Computed values

- the reaction CHCHCHCHCCHCH* → CHCHCCHCHCHC* + H* on Rh(100): harmonic transition-state theory on rev-vdW-DF2 (remark: this method missed its lab check on barriers) log10 of the forward rate constant in s⁻¹ (200 °C) 9.3, log10 of the forward rate constant in s⁻¹ (300 °C) 10.1, log10 of the forward rate constant in s⁻¹ (400 °C) 10.7, log10 of the backward rate constant in s⁻¹ (300 °C, per site at unit coverages) 6.7